## orthorhombic barium lanthanum nickel oxide BaLa2NiO5 (Immm)
HSE06 results
calculated band-gap energy: 3.52 eV